CHCCHCHCC adsorbed on Mo(111) was studied in rev-vdW-DF2 (remark: this method missed its lab check), where its formation energy (against CH4(g) and H2(g)) equals 4.39 eV.
a surface vacancy in fcc Rh(210) (supercell enlarged to 180 sites, unreconstructed) was studied in PBEsol (remark: not checked against measurements; this ideal face wouldn't be stable in equilibrium), where its formation energy (against the bulk) equals -0.02 eV.